Computed values

- WSi2N4 (P63/mmc): DFT-r2SCAN net spin moment 0.00 μ_B/atom
- PtCu2Be3 (R3m): DFT-r2SCAN net spin moment 0.00 μ_B/atom
- nickel monophosphide (Pbca): r2SCAN+rVV10 net spin moment 0.00 μ_B/atom
- barium metaphosphate (Pna21): DFT-r2SCAN net spin moment 0.00 μ_B/atom
- thallium strontium chloride Tl2SrCl4 (P4/mmm): r2SCAN+rVV10 net spin moment 0.00 μ_B/atom
- BaTeSe6 (R-3): r2SCAN+rVV10 net spin moment 0.00 μ_B/atom
- Na3Pb2Cl7 (Cm): DFT-PBEsol net spin moment 0.00 μ_B/atom
- sodium lithium nickel fluoride NaLiNiF6 (P312): r2SCAN+U net spin moment 0.00 μ_B/atom
- calcium holmium nickel boride CaHo3Ni4B16 (I4mm): DFT-PBEsol (remark: 4f moments left out) net spin moment 0.00 μ_B/atom
- α-trizinc diphosphide (P42/nmc): DFT-r2SCAN net spin moment 0.00 μ_B/atom
- NiAs-type scandium monotelluride (P63/mmc): r2SCAN+rVV10 net spin moment 0.00 μ_B/atom
- cubic perovskite SrTaO3: DFT-r2SCAN net spin moment 0.00 μ_B/atom
- lithium beryllium palladium bromide LiBePdBr5 (Pm): r2SCAN+rVV10 net spin moment 0.00 μ_B/atom
- Ta2WB6 (P6/mmm): rev-vdW-DF2 net spin moment 0.00 μ_B/atom
- CsCl-type HfRh: DFT-r2SCAN net spin moment 0.00 μ_B/atom
- CsCd2As4 (I4/mmm): DFT-r2SCAN net spin moment 0.00 μ_B/atom
- cuprous iodide-IV: rev-vdW-DF2 net spin moment 0.00 μ_B/atom
- tantalum telluride Ta2Te (P4/nmm): r2SCAN+rVV10 net spin moment 0.00 μ_B/atom
- cesium chromium fluoride CsCrF6 (R-3): r2SCAN+rVV10 (remark: the magnetic order is undecided) net spin moment 0.12 μ_B/atom
- RaSr3 intermetallic (Fm-3m): DFT-r2SCAN net spin moment 0.00 μ_B/atom
- barium calcium zirconium oxide BaCa3Zr4O12 (R-3): DFT-r2SCAN net spin moment 0.00 μ_B/atom
- LaLuCCl2 (P3m1): r2SCAN+D4 net spin moment 0.00 μ_B/atom
- potassium silver bismuth sulfide KAgBi2S4 (R-3m): DFT-r2SCAN net spin moment 0.00 μ_B/atom
- sodium magnesium vanadium oxide NaMgVO4 (Cmcm): DFT-r2SCAN net spin moment 0.00 μ_B/atom